First-principles data

Ac3TlK2Se6 [I41/amd] / r2SCAN+rVV10 / formation energy from the elements: -1.91 eV per atom
CsSr(N3)3 [C2/c] / r2SCAN / total magnetic moment per atom: 0.00 μ_B/atom
U5Ge3C [P63/mcm] / r2SCAN / V/N: 21.7 Å³/atom
ScCuKSe3 [Cmcm] / r2SCAN / ρ_calc: 4.35 g/cm^3 / energy above the lowest-energy combination of other phases: 21 meV per atom / atomization energy per atom: 4.02 eV per atom / DOS at the Fermi level: 0.67 per eV per atom